rev-vdW-DF2 run on F-transfer step from adsorbed MoO2F2 to the Mo(110) surface, MoO2F2* → MoO2F* + F* (remark: the saddle has no imaginary mode on a rigid slab; it probably has a faster way to split) finished: dTS(Mo-F), breaking bond = 2.96 Å, net charge on the adsorbate at the saddle point (Bader partitioning) = -2.09 e, zero-point energy correction to the forward activation energy = -0.03 eV
rev-vdW-DF2 run on the reaction Mo(NH2)(HF)F3* → Mo(NH2)F3* + HF* on Mo/N-terminated β-Mo2N(001) finished: dTS(Mo-F), breaking bond = 3.49 Å, ν‡ (magnitude of the imaginary frequency, fixed slab) = 32 cm^-1, net charge on the adsorbate at the saddle point (Bader partitioning) = -1.23 e, zero-point energy correction to the forward activation energy = -0.01 eV